orthorhombic CdHgPI [Pmm2], v(I) (q = 0), pure-element reservoirs, 32-atom supercell | r2SCAN+rVV10 (remark: doubtful: it includes the strain energy of another functional's geometry) | E_form: 3.47 eV